SiO2 on Si(001), Si dangling bond (backed by three O) (charge 0; spin moment 1 μB; 3.1 Å into the amorphous SiO2 from the interface; nearest its centre are Si at 0.0 Å, O at 1.6 Å and O at 1.6 Å) in a stack by PBEsol on HSE06 geometries (remark: atoms' shifts narrowly missed their lab check; one small model of the interface) → defect-induced initial-state ΔEB(Si 2p) for one atom at a distance of 0.0 Å from the defect center 0.33 eV, defect-induced initial-state O 1s binding-energy shift averaged over 2 atoms 1.6 Å from the defect center 0.08 eV, defect-induced initial-state ΔEB(O 1s) for one atom at a distance of 1.7 Å from the defect center 0.12 eV, defect-induced initial-state Si 2p binding-energy shift averaged over 2 atoms 3.0 Å from the defect center 0.02 eV, defect-induced initial-state ΔEB(Si 2p) for one atom at a distance of 3.2 Å from the defect center 0.02 eV, defect-induced initial-state ΔEB(O 1s) for one atom at a distance of 3.4 Å from the defect center 0.01 eV